DFT results

Compound & System & Functional & Remark & Mean ICOHP per F-Ga bond, added F with 1 Ga neighbors [eV] & ICOBI-derived mean bond order of F–Ga bonds formed by added F having 1 Ga in the first coordination shell \\
\hline
HF-modified GaN(0001) (1.0 HF adsorbed per nm², top Ga initially 75% OH-capped and 25% H₂O-capped) & cell area 1.05 nm² & r2SCAN+rVV10 & from a provisional projection; the polar slab has an unscreened field; the starting surface has a lower form & -6.60 & 0.60 \\